[optB86b-vdW] LaSc3Al8 (space group P3m1), neutral La-on-Sc antisite (next to 12 Al, 3 La and 1 Sc), 36-atom cell, from the pure elements (remark: doubtful: it includes the strain energy of another functional's geometry): E_f = -0.04 eV
[DFT-PBEsol] Nb3W4 (space group R-3m, No. 166), neutral W_Nb defect (next to 4 Nb and 4 W), 28-atom cell, W-rich growth conditions: E_f = -0.17 eV
[r²SCAN+SOC] LaSe2 (space group C2/m), neutral La vacancy, 24-atom cell, Se-rich (remark: doubtful: it includes the strain energy of another functional's geometry): E_f = 2.79 eV
[DFT-PBEsol] V5Se8 (space group C2/m, No. 12), neutral Se_V defect (site 1 of 3), 26-atom cell, Se-rich growth conditions: E_f = 1.15 eV
[PET-OMAD-S (machine-learned potential)] Sc3TlB (space group Pm-3m), neutral Tl-on-Sc antisite, 35-atom cell, from the pure elements: E_f = 0.94 eV
[DFT (r2SCAN)] HfZrAu2 (space group P4mm, No. 99), neutral v_Hf defect, 32-atom cell, chemical potentials of the pure elements: E_f = 3.28 eV
[optB88-vdW] Sr6PdNi (space group P-31c, No. 163), neutral v_Sr defect, 32-atom cell, chemical potentials of the pure elements (remark: doubtful: it includes the strain energy of another functional's geometry): E_f = 2.07 eV
[hybrid DFT (HSE06)] PbSnS2 (space group P-1), neutral S-on-Sn antisite, 32-atom cell, from the pure elements (remark: doubtful: it includes the strain energy of another functional's geometry): E_f = 1.16 eV
[DFT (LDA)] MoVS2Se2 (space group Pm, No. 6), neutral Va_Se defect (site 3 of 4), 24-atom cell, chemical potentials of the pure elements (remark: doubtful: it includes the strain energy of another functional's geometry): E_f = 1.78 eV
[r²SCAN+rVV10] CsFeS2O8 (space group P-3, No. 147), neutral v_S defect, 36-atom cell, chemical potentials of the pure elements (remark: not the ground state): E_f = 9.20 eV
[hybrid DFT (HSE06)] Sr2PdNi3Sn4 (space group P-4m2, No. 115), neutral Sn_i defect, 30-atom cell, chemical potentials of the pure elements (remark: doubtful: it includes the strain energy of another functional's geometry): E_f = 1.46 eV
[MACE-MPA-0 (machine-learned potential)] CaAl3Ge (space group P1, No. 1), neutral Al_Ge defect, 25-atom cell, chemical potentials of the pure elements (remark: doubtful): E_f = 0.19 eV
[DFT (r2SCAN)] Y6ScGaN8 (space group P2/m), neutral Y vacancy (site 3 of 4), 32-atom cell, from the pure elements: E_f = 9.29 eV
[hybrid DFT (HSE06)] Pb2CdSnS4 (space group Pmm2, No. 25), neutral Sn_Pb defect (site 1 of 2), 32-atom cell, chemical potentials of the pure elements (remark: doubtful: it includes the strain energy of another functional's geometry): E_f = 0.38 eV
[LAK] CoNi3Si8 (space group Fmmm), neutral Si-on-Ni antisite (site 1 of 2), 24-atom cell, from the pure elements (remark: doubtful: it includes the strain energy of another functional's geometry): E_f = 3.95 eV
[DFT (r2SCAN)] Cu2HgGeSe2Te2 (space group Fmm2, No. 42), neutral Se_Ge defect, 32-atom cell, chemical potentials of the pure elements: E_f = 1.63 eV
[DFT-PBEsol] CaAg2Cu9 (space group C2/m), neutral Ag-on-Cu antisite (site 1 of 3), 36-atom cell, from the pure elements: E_f = 0.42 eV
[optB88-vdW] Ti2V3Fe (space group R-3m), neutral Ti-on-V antisite, 24-atom cell, from the pure elements (remark: doubtful: it includes the strain energy of another functional's geometry): E_f = 0.40 eV
[DFT-PBEsol] X2-Sc2SiO5 (space group C2/c, No. 15), neutral Si_i defect, 32-atom cell, chemical potentials of the pure elements: E_f = 4.43 eV
[hybrid DFT (HSE06)] InGa3Al3N7 (space group R3m, No. 160), neutral v_Ga defect (site 2 of 3), 42-atom cell, chemical potentials of the pure elements (remark: doubtful: it includes the strain energy of another functional's geometry): E_f = 7.68 eV
[DFT-PBEsol] La5As4Bi (space group R-3m, No. 166), neutral v_La defect (site 1 of 3), 40-atom cell, chemical potentials of the pure elements: E_f = 6.65 eV
[DFT (LDA)] Cs2Al2P2S (space group C2/m, No. 12), neutral P_S defect, 35-atom cell, chemical potentials of the pure elements (remark: doubtful: it includes the strain energy of another functional's geometry): E_f = 2.83 eV
[PET-OMat-S+D3(BJ) (machine-learned potential)] In2SeS (space group P63mc, No. 186), neutral v_In defect (site 2 of 4), 48-atom cell, chemical potentials of the pure elements: E_f = 2.74 eV
[hybrid DFT (HSE06)] Si5Ge4Sn (space group C2, No. 5), neutral v_Sn defect, 40-atom cell, chemical potentials of the pure elements (remark: doubtful: it includes the strain energy of another functional's geometry): E_f = 3.94 eV
[optB88-vdW] Ta2CN (space group P-3m1), neutral Ta vacancy (next to 3 C and 3 N), 32-atom cell, from the pure elements (remark: doubtful: it includes the strain energy of another functional's geometry): E_f = 3.04 eV
[DFT (r2SCAN)] SrMnSn (space group P4/nmm, No. 129), neutral v_Sr defect, 24-atom cell, chemical potentials of the pure elements: E_f = 2.87 eV
[rMS-RPBEl] Zr4Ti3N7 (space group P-1), neutral Ti vacancy (site 2 of 2), 28-atom cell, from the pure elements (remark: doubtful: it includes the strain energy of another functional's geometry): E_f = 2.81 eV
[r²SCAN+rVV10] As8Te3 (space group C2/m, No. 12), neutral v_As defect (site 3 of 4), 33-atom cell, Te-rich growth conditions (remark: doubtful: it includes the strain energy of another functional's geometry): E_f = 0.20 eV
[DFT-PBEsol] Sn2GeSi (space group P63mc), neutral Si-on-Sn antisite (next to 1 Si and 3 Sn), 32-atom cell, from the pure elements: E_f = -0.09 eV
[TM] Pb3CdSn2Te6 (space group Pm, No. 6), neutral v_Te defect (next to 2 Cd, 2 Pb and 2 Sn), 24-atom cell, chemical potentials of the pure elements (remark: doubtful: it includes the strain energy of another functional's geometry): E_f = 2.09 eV
[hybrid DFT (HSE06)] Hg3Zn2Se5 (space group Cm, No. 8), neutral v_Zn defect (site 1 of 2), 30-atom cell, chemical potentials of the pure elements (remark: doubtful: it includes the strain energy of another functional's geometry): E_f = 3.92 eV
[rMS-RPBEl] InAlAsSb (space group Cm, No. 8), neutral As_In defect (next to 4 Sb), 32-atom cell, chemical potentials of the pure elements (remark: doubtful: it includes the strain energy of another functional's geometry): E_f = 1.04 eV